{"formula": "a-Si3N4 with an areal density of 4.3 per nm² for NH2 and 4.3 per nm² for NH", "case": "reaction N-H* + HfCp(NMe2)3 → N-Hf(C5H5)(NMe2)2* + HNMe2 (HfCp(NMe2)3 = (cyclopentadienyl)tris(dimethylamido)hafnium) at a full inhibitor layer of benzotriazole (bound by benzotriazole + NH2* → C6H4N3* + NH3; 3.4 per nm²), less one molecule per cell,, supercell area 1.16 nm², p_gas = 10 Pa", "xc": "transition-state theory on optB88-vdW//r2SCAN+rVV10", "remark": "not checked against measurements; its edge-sharing tetrahedra may be unusually reactive; one patch of a glass that a learned potential made; the slab has a lower form; with estimated vibrations", "Arrhenius activation energy of the reaction from the adsorbed state (250 °C) [eV]": 1.64, "log10 of the rate constant of the reaction from the adsorbed state in s⁻¹ (250 °C)": -6.9, "log10 of the reverse rate constant in s⁻¹ (250 °C)": 10.5, "log10 of the reaction probability per collision (250 °C)": -15.1}
{"formula": "removal of one iodine atom from an isolated TaI3 molecule to leave TaI2", "xc": "r2SCAN-D4//ωB97X-D3(BJ)", "remark": "not checked against measurements; a ground state's spin is unsure", "bond dissociation energy at 0 K [eV]": 3.43}
{"formula": "gas-phase reaction Ni(dmap)2 + H2 → NiH(dmap) + Hdmap", "case": "dmap: 1-dimethylamino-2-propoxo", "xc": "ωB97M(2)//PBE0-D3(BJ)", "remark": "not checked against measurements; the saddle lies below the separated products; a ground state's spin is unsure; the products need a change of spin; oxidative addition wasn't searched", "activation enthalpy at 298 K (one step, from separated reactants) [kJ/mol]": 161.9}
{"formula": "reaction MoO2Br2* + Si* → MoO2Br* + SiBr* on the Mo(110) surface", "xc": "RPBE//rev-vdW-DF2", "remark": "a lower path, on which other bonds change too, may exist", "activation barrier from the separately adsorbed reactants [eV]": 0.87}